LDA predicts that Bi$_2$Te$_3$ (bismuth(III) telluride) in R-3m ((0001)-plane biaxial strain: -1.6%) (remark: without LO-TO splitting) has a highest zone-center phonon of 145 cm-1. In the lab, unstrained Bi2Te3 (R-3m) shows a highest zone-centre phonon of 134 cm⁻¹ (single crystal, 298 K, A1g Raman mode, bulk, Raman spectroscopy).
PBE gives P$_4$Sn$_3$ in P6$_3$/m (remark: without LO-TO splitting) a highest zone-center phonon of 356 cm-1.
MACE-MPA-0 (machine-learned potential) gives CuF$_{12}$FePt$_2$ in P-1 (remark: without LO-TO splitting) a highest zone-center phonon of 599 cm-1.
PBE+D3(BJ) gives S$_5$Se$_3$SnTaZr$_2$ in P3m1 a calculated band gap of 0.00 eV.
PET-MAD-S 1.6 (machine-learned potential) gives C$_2$Hf$_3$Mo$_3$N$_4$ in P3m1 ((11-20) in-plane biaxial strain of +1.5%, no out-of-plane cell relaxation) an energy relative to the unstrained cell of 10.09 meV/atom and a mean in-plane stress, positive in tension of 9.487 GPa.
PBE predicts that ZnWO4 in P2/c (+0.5% biaxial strain in the (001) plane) has an energy relative to the unstrained cell of 0.256 meV/atom and a mean in-plane stress, positive in tension of 0.873 GPa.
PBEsol gives Pd4GeSi3 in Cmc21 a density of 8.102 g/cm³, a mean distance to the nearest neighbour of 2.443 Å, a lattice constant a of 6.995 Å, a lattice constant b of 12.25 Å, a lattice constant c of 5.575 Å and a mean distance from the Pd site to its 10 nearest neighbours of 2.671 Å.
PBEsol predicts that Ag$_{12}$SbSn$_3$ in Pmm2 ([001] axis strained uniaxially by +1.6%) has a density of states within about 0.4 eV of the Fermi level of 0.261 states/eV per atom, an energy relative to the unstrained cell of 0.825 meV/atom and a uniaxial stress, positive in tension of 0.872 GPa.